DFT results

* gamma-CuI [F$\bar{4}$3m, no. 216], neutral Cu vacancy, 32-atom cell, I-rich: GGA-PBEsol formation energy -1.0 eV
* HfO$_{2}$ [Pca2$_{1}$, no. 29], neutral H interstitial defect, 24-atom cell, Hf-rich: optB88-vdW (remark: doubtful: it includes the strain energy of another functional's geometry) formation energy 2.9 eV
* CoTe$_{2}$ [Pnnm, no. 58], neutral H interstitial defect, 24-atom cell, Te-rich: GGA-PBEsol formation energy 0.8 eV
* SnSi$_{2}$ [P3m1, no. 156], neutral Sn vacancy (site 2 of 2), 24-atom cell, Sn-rich: r²SCAN (remark: doubtful: it includes the strain energy of another functional's geometry) formation energy 1.8 eV
* WN [P6$_{3}$/mmc, no. 194], neutral W vacancy (site 2 of 2), 32-atom cell, W-rich: RPBE (remark: doubtful: it includes the strain energy of another functional's geometry) formation energy -2.4 eV
* InScO3 [P63/mmc], neutral O vacancy (3-fold site), 30-atom cell, from the pure elements: SevenNet-l3i5+D3(BJ) (machine-learned potential) formation energy 6.5 eV
* Al$_{3}$SbP$_{2}$ [Cc, no. 9], neutral P vacancy (site 2 of 2), 36-atom cell, from the pure elements: PET-OMat-S (machine-learned potential) formation energy 3.7 eV
* RuNiAgAl$_{2}$ [I4mm, no. 107], neutral Al-on-Ag antisite, 25-atom cell, from the pure elements: PET-OMat-S (machine-learned potential) formation energy -1.8 eV
* CoNi$_{2}$S$_{4}$ [I4$_{1}$/amd, no. 141], neutral interstitial Co, 28-atom cell, from the pure elements: r²SCAN (remark: doubtful: it includes the strain energy of another functional's geometry) formation energy 0.8 eV
* In2CS [R3m], neutral C vacancy, 28-atom cell, from the pure elements: WC (remark: doubtful: it includes the strain energy of another functional's geometry) formation energy -0.8 eV
* C [C2/m, no. 12], neutral vacancy (site 1 of 2), 36-atom cell, from the pure elements: rev-vdW-DF2 formation energy 7.8 eV
* ordered Sn$_{0.5}$Ge$_{0.5}$O$_{2}$ [Cmmm, no. 65], neutral O vacancy (next to 1 Ge and 2 Sn), 24-atom cell, from the pure elements: PBE+D3(BJ) (remark: doubtful: it includes the strain energy of another functional's geometry) formation energy 3.4 eV
* Ti3MoSi4 [Pmmm], neutral Mo-on-Ti antisite (site 3 of 3), under -1.5% of biaxial strain in the (010) plane (on the ordered crystal's own axes), 32-atom cell, from the pure elements: GGA-PBE (remark: doubtful: it includes the strain energy of another functional's geometry) formation energy 1.2 eV
* MgIn$_{5}$ [P$\bar{6}$2m, no. 189], neutral Mg-on-In antisite (next to 10 In and 2 Mg), 36-atom cell, In-rich: PET-OMAD-S (machine-learned potential) formation energy -0.1 eV
* AuInO$_{2}$ [R$\bar{3}$m, no. 166], neutral Au-on-In antisite, 28-atom cell, from the pure elements: GGA-PBEsol formation energy 5.1 eV
* ordered Al$_{0.25}$In$_{0.25}$Ga$_{0.5}$P$_{0.75}$As$_{0.25}$ [Pm, no. 6], neutral Ga vacancy (next to 4 P), 32-atom cell, from the pure elements: PBE+D3 (remark: doubtful: it includes the strain energy of another functional's geometry) formation energy 4.1 eV
* NaCuO2 [Cmcm], neutral O vacancy, 32-atom cell, from the pure elements: GGA-PBEsol formation energy 2.0 eV
* Ag [Fm$\bar{3}$m, no. 225], neutral vacancy, 27-atom cell, from the pure elements: GGA-PBEsol formation energy 0.9 eV [expt.: Ag (Fm-3m): vacancy formation energy = 1.09 eV (length and x-ray expansion)]
* W2Mo2SSe7 [P3m1], neutral S-on-W antisite (site 2 of 2), 36-atom cell, from the pure elements: PBE+D3(BJ) formation energy 4.4 eV
* ordered InP$_{0.25}$Sb$_{0.75}$ [P$\bar{4}$m2, no. 115], neutral Sb-on-P antisite, 32-atom cell, from the pure elements: GGA-PBEsol formation energy 0.0 eV
* SnSb$_{2}$Te$_{4}$, neutral Sn vacancy in a sheet, 28-atom cell, from the pure elements: PBE+D3 (remark: doubtful: it includes the strain energy of another functional's geometry) formation energy 1.5 eV
* TiSnSe$_{4}$ [P$\bar{3}$m1, no. 164], neutral Sn-on-Ti antisite, 24-atom cell, from the pure elements: PET-OMAD-S (machine-learned potential) (remark: doubtful: it includes the strain energy of another functional's geometry) formation energy 2.5 eV
* GeCrTe$_{3}$, neutral Te vacancy in a sheet, 30-atom cell, from the pure elements: PET-OMat-S (machine-learned potential) formation energy 1.5 eV
* ScCl$_{3}$ [R$\bar{3}$, no. 148], neutral Sc vacancy, under +1.5% of biaxial strain in the (0001) plane, 32-atom cell, Cl-rich: GGA-PBE (remark: doubtful: it includes the strain energy of another functional's geometry) formation energy 2.4 eV